DFT results

Compound, Symmetry, Case, Theory, Remark, Result
monoclinic SrLa5Au6, C2/m, "substitutional Ga on the Au site (next to 6 Au, 6 La and 2 Sr), 1 of 18 replaced", WC, -, electronic density of states near the Fermi level (within about 0.4 eV) 0.818 states/eV per atom
triclinic Ti13Co2, P-1, "neutral vacant Ti site (site 2 of 7), 30-atom simulation cell", r²SCAN+rVV10, -, electronic density of states near the Fermi level (within about 0.4 eV) 1.232 states/eV per atom
trigonal ordered HfS0.6SeTe0.4, P3m1, "neutral antisite S on the Se sublattice (site 5 of 5), 45-atom simulation cell", rVV10, -, electronic density of states near the Fermi level (within about 0.4 eV) 0.251 states/eV per atom
tetragonal TiPd2Zn3, P4mm, -, HISS, -, electronic density of states near the Fermi level (within about 0.4 eV) 0.306 states/eV per atom; spin polarization near the Fermi level 10.38 %; highest spin moment of any atom 0.974 μB
InSb, Cmcm, "Mn substituting for In (site 1 of 2), 16.7% Mn", GGA-PBEsol, doubtful: it relaxed to a cell whose proportions differ from the given one's by over 8%, electronic density of states near the Fermi level (within about 0.4 eV) 0.440 states/eV per atom; spin polarization near the Fermi level -2.88 %; net magnetic moment of the simulation cell (spin only) 4.037 μB; highest spin moment of any atom 4.090 μB
tetragonal AgCu5P, P4/mmm, "neutral vacant Ag site, 28-atom simulation cell", HISS, -, electronic density of states near the Fermi level (within about 0.4 eV) 0.229 states/eV per atom
orthorhombic SnGe2, Cmcm, -, r²SCAN+SOC, -, electronic density of states near the Fermi level (within about 0.4 eV) 0.170 states/eV per atom
Mg5Pt4Zn4, P-1, "neutral Pt vacancy, 26-atom cell", GGA-PBEsol, -, electronic density of states near the Fermi level (within about 0.4 eV) 0.303 states/eV per atom
CsCl-type CoSi, Pm-3m, -, r²SCAN, -, electronic density of states near the Fermi level (within about 0.4 eV) 0.492 states/eV per atom; spin polarization near the Fermi level -63.62 %; highest spin moment of any atom 0.963 μB
hexagonal La2PdSi3, P6/mmm, "neutral antisite Pd on the La sublattice (next to 12 Si), 24-atom simulation cell", r²SCAN+SOC, -, electronic density of states near the Fermi level (within about 0.4 eV) 0.422 states/eV per atom
trigonal Zr8In2C3N3, P-3m1, "neutral vacant N site (site 2 of 2), 48-atom simulation cell", r²SCAN, -, electronic density of states near the Fermi level (within about 0.4 eV) 0.314 states/eV per atom
V3Ir4Al8, Pm-3m, "neutral V vacancy, 30-atom cell", GGA-PBEsol, -, electronic density of states near the Fermi level (within about 0.4 eV) 0.610 states/eV per atom; spin polarization near the Fermi level 47.24 %; net magnetic moment of the simulation cell (spin only) 9.06 μB; highest spin moment of any atom 1.567 μB